Calculated properties

Crystal	Space group	System	Theory	Result
hexagonal Co6MoTi	P-6m2, No. 187	(0001) plane strained biaxially by -2.4%	r²SCAN	N(E) within ~0.2 eV of E_F 0.753 states/eV per atom; E(ε) − E(0) 23.98 meV per atom; average in-plane stress (tensile positive) -15.43 GPa
AgCo	Pmmn	on the lattice of AgAl	GGA-PBEsol	N(E) within ~0.2 eV of E_F 1.232 states/eV per atom; average Fermi velocity 2.503 10⁵ m/s; spin polarization around the Fermi energy -75.22 %; highest spin magnetic moment among all atomic sites 1.845 μB
orthorhombic HfNbSi4Ti2	Pmmm, No. 47	(001) plane strained biaxially by +2%	GGA-PBE	N(E) within ~0.2 eV of E_F 0.583 states/eV per atom
S4SnTa	-	2D slab, under an in-plane biaxial strain of +1%	GGA-PBE	N(E) within ~0.2 eV of E_F 0.418 states/eV per atom; E(ε) − E(0) 1.589 meV per atom; avg. in-plane σ_2D (tension > 0) 0.702 N/m